Computed values

| formula | system | functional | remark | dTS(C–C) of the breaking bond [Å] | imaginary frequency of the transition state (magnitude, rigid slab) [cm⁻¹] | q_ads(TS), net Bader charge [e] | ZPE difference between transition state and initial state [eV] |
|---|---|---|---|---|---|---|---|
| dissociation step *CCN → *CN + *C on the Al-terminated (110) facet of Al3Ti | - | rev-vdW-DF2 | a much lower path may exist | 2.18 | 311 | -4.16 | -0.09 |
| reaction acac* → CH3C(CH)O* + CH3CO* on Ir(111) | acac: acetylacetonate | rev-vdW-DF2 | - | 2.10 | 380 | -0.65 | -0.04 |